Calculations on the Nb-Ni compound NbNi2 [Immm, No. 71] with r²SCAN yield a volume of 13 Å³/atom.